RuTi (Pm-3m, no. 221), vacancy-mediated migration of Rh, Rh on an Ti site next to an Ti vacancy, the lowest-energy complex having Rh shifted to Ru's site, μ limits set by elemental references or spontaneous vacancies, other phases excluded | RPBE on r²SCAN geometries (remark: the same calculation in r2SCAN missed its lab check; an upper bound; diffusion in real samples may be far faster) | Ea for diffusion, equilibrium cv, Ru-rich: 4.26 eV | Ea for diffusion, equilibrium cv, Ti-rich: 5.74 eV
ZrC (Fm-3m, no. 225), vacancy-mediated migration of Ge, C-substitutional, in a pair with V_C, rich limits at Δμi = 0 or zero vacancy formation energy, whichever is reached first, without other compounds | optB86b-vdW on r²SCAN geometries (remark: the same calculation in r2SCAN missed its lab check; diffusion in real samples may be far faster) | Ea for diffusion, equilibrium cv, Zr-rich: 2.96 eV | Ea for diffusion, equilibrium cv, C-rich: 4.14 eV
MoP (P-6m2, no. 187), vacancy-mediated migration of Mn, Mo-substitutional, in a pair with V_Mo, rich limits at Δμi = 0 or zero vacancy formation energy, whichever is reached first, without other compounds | DFT-r2SCAN (remark: this method missed its lab check; diffusion in real samples may be far faster) | Ea for diffusion, equilibrium cv, Mo-rich: 6.04 eV | Ea for diffusion, equilibrium cv, P-rich: 4.63 eV
Ti2AlC (P63/mmc, no. 194), vacancy-mediated migration of Zn, Al-site substitutional–vacancy pair, vacancy also on the Al site | DFT-r2SCAN (remark: this method missed its lab check; diffusion in real samples may be far faster) | activation energy of diffusion with equilibrium vacancies, referenced to bulk Al: 3.86 eV
TiAlN2 (I41/amd, no. 141), vacancy-mediated migration of Pd, atomically ordered alloy, impurity substituting for nitrogen and paired with a vacant nitrogen site | RPBE on r²SCAN geometries (remark: the same calculation in r2SCAN missed its lab check; diffusion in real samples may be far faster) | Q with thermal equilibrium vacancies (relative to N2): 5.46 eV
NbSi2 (P6222, no. 180), vacancy-mediated migration of Zn, Si-substitutional, in a pair with V_Si, rich limits at Δμi = 0 or zero vacancy formation energy, whichever is reached first, without other compounds | RPBE on r²SCAN geometries (remark: the same calculation in r2SCAN missed its lab check; diffusion in real samples may be far faster) | Ea for diffusion, equilibrium cv, Nb-rich: 2.26 eV | Ea for diffusion, equilibrium cv, Si-rich: 3.05 eV
TaN (P-62m, no. 189), vacancy-mediated migration of Ru, Ta-substitutional, in a pair with V_Ta, rich limits at Δμi = 0 or zero vacancy formation energy, whichever is reached first, without other compounds | RPBE on r²SCAN geometries (remark: the same calculation in r2SCAN missed its lab check; may not be converged with the cell's size; diffusion in real samples may be far faster) | Ea for diffusion, equilibrium cv, Ta-rich: 5.34 eV | Ea for diffusion, equilibrium cv, N-rich: 3.37 eV
Mo3Al (Pm-3n, no. 223), vacancy-mediated migration of Ni, Mo-substitutional, in a pair with V_Mo, rich limits at Δμi = 0 or zero vacancy formation energy, whichever is reached first, without other compounds | RPBE on r²SCAN geometries (remark: the same calculation in r2SCAN missed its lab check; an upper bound; diffusion in real samples may be far faster) | Ea for diffusion, equilibrium cv, Mo-rich: 5.29 eV | Ea for diffusion, equilibrium cv, Al-rich: 4.98 eV
TiSi (Pnma, no. 62), vacancy-mediated migration of Ru, replacing titanium, paired with a titanium vacancy, axes b < c < a, rich limits from the pure elements or spontaneous vacancy formation, competing compounds not considered | RPBE on r²SCAN geometries (remark: the same calculation in r2SCAN missed its lab check; diffusion in real samples may be far faster) | Ea for diffusion, equilibrium cv, Ti-rich: 5.71 eV | Ea for diffusion, equilibrium cv, Si-rich: 4.23 eV
ScAl (Pm-3m), Nb migration by the vacancy mechanism, on Sc's site, paired with a vacancy of Sc, rich limits set by the pure elements or spontaneous vacancies, ignoring other compounds | RPBE on r²SCAN geometries (remark: the same calculation in r2SCAN missed its lab check; the whole cell distorts, so it may depend on the cell's size; diffusion in real samples may be far faster) | Ea for diffusion, equilibrium cv, Sc-rich: 2.34 eV | Ea for diffusion, equilibrium cv, Al-rich: 1.47 eV
Ti2AlN (P63/mmc, no. 194), vacancy-mediated migration of Os, Al-site substitutional–vacancy pair, vacancy also on the Al site | optB86b-vdW on r²SCAN geometries (remark: the same calculation in r2SCAN missed its lab check; diffusion in real samples may be far faster) | activation energy of diffusion with equilibrium vacancies, referenced to bulk Al: 4.06 eV
Os (P63/mmc), Bi migration by the vacancy mechanism, on Os's site, paired with a vacancy of Os | optB86b-vdW on r²SCAN geometries (remark: the same calculation in r2SCAN missed its lab check on differences between solutes) | diffusion activation energy at the equilibrium vacancy concentration: 5.46 eV | activation energy for diffusion with a frozen-in vacancy concentration: 2.15 eV
W2C (P-31m, no. 162), vacancy-mediated migration of Fe, W-substitutional, in a pair with V_W, rich limits at Δμi = 0 or zero vacancy formation energy, whichever is reached first, without other compounds | optB86b-vdW on r²SCAN geometries (remark: the same calculation in r2SCAN missed its lab check; diffusion in real samples may be far faster) | Ea for diffusion, equilibrium cv, W-rich: 4.06 eV | Ea for diffusion, equilibrium cv, C-rich: 3.98 eV
Ti2CN (I41/amd, no. 141), vacancy-mediated migration of Mg, atomically ordered alloy, impurity substituting for titanium and paired with a vacant titanium site | RPBE on r²SCAN geometries (remark: the same calculation in r2SCAN missed its lab check; diffusion in real samples may be far faster) | activation energy of diffusion with equilibrium vacancies, referenced to bulk Ti: 9.33 eV
Ti2N (P42/mnm, no. 136), vacancy-mediated migration of K, Ti-substitutional, in a pair with V_Ti, rich limits at Δμi = 0 or zero vacancy formation energy, whichever is reached first, without other compounds | optB86b-vdW on r²SCAN geometries (remark: the same calculation in r2SCAN missed its lab check; diffusion in real samples may be far faster) | Ea for diffusion, equilibrium cv, Ti-rich: 5.41 eV | Ea for diffusion, equilibrium cv, N-rich: 3.24 eV
MoC (P-6m2, no. 187), vacancy-mediated migration of Fe, C-substitutional, in a pair with V_C, rich limits at Δμi = 0 or zero vacancy formation energy, whichever is reached first, without other compounds | optB86b-vdW on r²SCAN geometries (remark: the same calculation in r2SCAN missed its lab check; a lower path may be missing; diffusion in real samples may be far faster) | Ea for diffusion, equilibrium cv, Mo-rich: 3.89 eV | Ea for diffusion, equilibrium cv, C-rich: 4.34 eV
OsAl (Pm-3m, no. 221), vacancy-mediated migration of Au, Al-substitutional, in a pair with V_Al, rich limits at Δμi = 0 or zero vacancy formation energy, whichever is reached first, without other compounds | RPBE on r²SCAN geometries (remark: the same calculation in r2SCAN missed its lab check; a lower, disordered structure isn't counted; an upper bound; diffusion in real samples may be far faster) | Ea for diffusion, equilibrium cv, Os-rich: 5.28 eV | Ea for diffusion, equilibrium cv, Al-rich: 6.01 eV
TiSi2 (Cmcm, no. 63), vacancy-mediated migration of Nb, on the Ti site, paired with a V_Ti, axes a < c < b, rich limits from the pure elements or spontaneous vacancy formation, competing phases ignored | PBEsol on r²SCAN geometries (remark: the same calculation in r2SCAN missed its lab check; an upper bound; diffusion in real samples may be far faster) | Ea for diffusion, equilibrium cv, Ti-rich: 8.49 eV | Ea for diffusion, equilibrium cv, Si-rich: 6.48 eV
RuSi (Pm-3m, no. 221), vacancy-mediated migration of Be, Ru-substitutional, in a pair with V_Ru, rich limits at Δμi = 0 or zero vacancy formation energy, whichever is reached first, without other compounds | DFT-r2SCAN (remark: this method missed its lab check; an upper bound; diffusion in real samples may be far faster) | Ea for diffusion, equilibrium cv, Ru-rich: 4.22 eV | Ea for diffusion, equilibrium cv, Si-rich: 3.95 eV
TaSi2 (P6222, no. 180), vacancy-mediated migration of Cd, Si-substitutional, in a pair with V_Si, rich limits at Δμi = 0 or zero vacancy formation energy, whichever is reached first, without other compounds | DFT-r2SCAN (remark: this method missed its lab check; diffusion in real samples may be far faster) | Ea for diffusion, equilibrium cv, Ta-rich: 2.11 eV | Ea for diffusion, equilibrium cv, Si-rich: 2.80 eV
Al3Sc (Pm-3m, no. 221), vacancy-mediated migration of Ca, Al-substitutional, in a pair with V_Al, rich limits at Δμi = 0 or zero vacancy formation energy, whichever is reached first, without other compounds | optB86b-vdW on r²SCAN geometries (remark: the same calculation in r2SCAN missed its lab check; diffusion in real samples may be far faster) | Ea for diffusion, equilibrium cv, Al-rich: 2.31 eV | Ea for diffusion, equilibrium cv, Sc-rich: 1.67 eV
NbN (P-6m2, no. 187), vacancy-mediated migration of Pt, N-substitutional, in a pair with V_N, rich limits at Δμi = 0 or zero vacancy formation energy, whichever is reached first, without other compounds | optB86b-vdW on r²SCAN geometries (remark: the same calculation in r2SCAN missed its lab check; diffusion in real samples may be far faster) | Ea for diffusion, equilibrium cv, Nb-rich: 4.61 eV | Ea for diffusion, equilibrium cv, N-rich: 7.28 eV
Ni2Al3 (P-3m1, no. 164), vacancy-mediated migration of In, Al-substitutional, in a pair with V_Al, rich limits at Δμi = 0 or zero vacancy formation energy, whichever is reached first, without other compounds | PBEsol on r²SCAN geometries (remark: the same calculation in r2SCAN missed its lab check; an upper bound; diffusion in real samples may be far faster) | Ea for diffusion, equilibrium cv, Ni-rich: 2.66 eV | Ea for diffusion, equilibrium cv, Al-rich: 3.69 eV
RhSi (Pnma, no. 62), vacancy-mediated migration of Pt, Rh sublattice, paired with V_Rh, lattice parameters b < a < c, rich limits at the elemental references or the onset of spontaneous vacancy formation, other compounds not considered | DFT-r2SCAN (remark: this method missed its lab check; diffusion in real samples may be far faster) | Ea for diffusion, equilibrium cv, Rh-rich: 5.85 eV | Ea for diffusion, equilibrium cv, Si-rich: 4.16 eV